{"formula": "Cs4NbAlSb4", "sg": "I222, No. 23", "xc": "r2SCAN+rVV10", "density [g/cm³]": 4.39, "energy above competing phases [meV/atom]": 66, "cohesive energy [eV/atom]": 3.00}